{"compound": "the gas-phase ligand exchange Sn(C2H5)(CH3)3 + Zn(C2H5)2 → Sn(C2H5)2(CH3)2 + Zn(C2H5)(CH3)", "method": "ωB97X-D3(BJ)", "first reactant's reacting Sn–C bond length [Å]": 2.14, "Mayer bond order (MBO) of the reactive Sn–C bond in the first reactant": 1.03, "net charge on the Sn atom in reactant 1 by Hirshfeld partitioning [e]": 0.51, "second reactant's reacting Zn–C bond length [Å]": 1.96, "MBO of the reacting Zn–C bond in reactant 2": 0.97, "q_Hirshfeld(Zn) in reactant 2 [e]": 0.48}